DFT results

CdAl4Sb4S in Imm2 | DFT-r2SCAN | formation energy -0.39 eV per atom